First-principles data

According to harmonic transition-state theory on r2SCAN+rVV10//rev-vdW-DF2, the reaction Co(tmeda)Cl2* → CoCl2* + tmeda* on Co/Si-terminated CoSi(100) precovered with 10.2 H per nm² (1.56 nm² cell, tmeda: tetramethylethylenediamine) (remark: the same calculation in rev-vdW-DF2 missed its lab check on clean surfaces' barriers; the barrier may be too high, as the path starts above the reactants' lowest state; the energy of spin polarization is rev-vdW-DF2's; only an estimate, as no saddle converged; the slab's lower magnetic state isn't used; may be too fast, as any rise to the separated fragments isn't counted) has a log10 of the forward rate constant in s⁻¹ (200 °C) of 5.2, a log10 of the forward rate constant in s⁻¹ (300 °C) of 7.2, a log10 of the forward rate constant in s⁻¹ (400 °C) of 8.5 and a log10 of the reaction probability per collision from the gas (300 °C, if the layer doesn't block it) of -7.8. At the PBEsol ΔSCF on HSE06 geometries level, an O atom (bonded to 3 Zr at 2.04 to 2.21 Å; 2.0 Å from the defect's centre; 1.0 Å into the amorphous ZrO2 from the interface) at an O vacancy (charge +1; spin moment 1 μB; 1.8 Å into the amorphous ZrO2 from the interface) in a stack of non-crystalline ZrO2 layer over a non-crystalline Al2O3 underlayer (remark: atoms' shifts narrowly missed their lab check; one small model of the interface) shows an initial-state part of the O 1s shift (relative to the same atom without the defect) of 0.47 eV and a final-state (screening) part of the O 1s shift (relative to the same atom without the defect) of -0.04 eV. According to RPBE//r2SCAN+rVV10, the reaction N-H* + N-SiH2Cl* → (N)2SiH2* + HCl (later ligand exchange; following N-H* + SiH2Cl2 → N-SiH2Cl* + HCl; the grafted Si is bonded to one NH of the surface) on β-Si3N4(0001) surface with 6.0 NH2/nm² and 6.0 NH/nm² (1.50 nm² supercell) (remark: r2SCAN+rVV10 missed its lab check on barriers; may be largely strain; other bonds change too; the path ends above the lowest product, and the step's own rise may be far lower) has an overall barrier (largest rise from any state to a later one, desorption included) of 1.60 eV. At the DD-r2SCAN level, Sn substituting for La (Sn_La) in hexagonal La2O3 [P-3m1, #164] (overall spin moment 1 μB when the defect charge is -2, 0 μB when it is -3) (remark: one charge is never the lowest (negative U); the same atoms are lower as another defect; the host also self-traps holes; such values missed their lab check) shows an emission width at 0 K (hole capture at charge -3) of 0.41 eV. At the HSE06 level, Mn substituting for Zr (Mn_Zr) in monoclinic ZrO2 (charge -2, spin 5/2, about C1 symmetry, nucleus: O with 2 Zr at 1.97 to 2.08 Å and 1 Mn at 2.09 Å, 2.09 Å from the atom with the most spin) shows a principal ¹⁷O hyperfine value (smallest in size) of -6.54 MHz, a principal ¹⁷O hyperfine value (middle in size) of -6.65 MHz, a principal ¹⁷O hyperfine value (largest in size) of -10.2 MHz and a core-polarization part of the isotropic ¹⁷O hyperfine coupling of 0.65 MHz. According to TASK on r2SCAN geometries, InAlP2 (P-4m2) with Te on 1.56% of the P sites (3.4×10²⁰ cm⁻³) (ordered alloy, periodic array of neutral dopants, at the undoped r2SCAN lattice, no spin-orbit coupling) (remark: not checked against measurements) has a shift on doping of the lowest level into which the conduction band edge splits of -0.120 eV, a spectral weight of the lowest level into which the conduction band edge splits of 46 %, a shift on doping of the second-lowest level into which the conduction band edge splits of 0.007 eV and a spectral weight of the second-lowest level into which the conduction band edge splits of 50 %. At the r2SCAN-D4//ωB97X-D3(BJ) level, the gas-phase dissociative electron attachment e⁻ + Ge(MeCp)2 → Ge(MeCp)⁻ (rearranged) + MeCp (remark: not checked against measurements) shows a thermochemical threshold energy at 0 K of 1.83 eV. According to r2SCAN, Be migration by the vacancy mechanism in TiC [Fm-3m] (on C's site, paired with a vacancy of C) (remark: this method missed its lab check) has an activation energy of diffusion at a fixed vacancy concentration of 1.97 eV.